Simulation summary

We ran MACE-MPA-0 (machine-learned potential) on PbBi2SnO6 (R3, #146) ((10-10) biaxial strain, ε = +1%) and found that its energy relative to the unstrained cell is -1.273 meV/atom and its mean in-plane stress, positive in tension is -0.212 GPa.

We ran GGA-PBE on Mg3CdF8 (C2/m) and found that its volume is 12.4 Å³ per atom.

We ran GGA-PBE on Ba2PbHf3O9 (P4/mmm, #123) (pressurized to 5 GPa) and found that its volume is 14.3 Å³ per atom.

When WVO4 (Cmmm, #65) ((001) biaxial strain, ε = -2%) is calculated with r²SCAN+rVV10, the density of states within about 0.2 eV of the Fermi level is 0.576 states/eV per atom.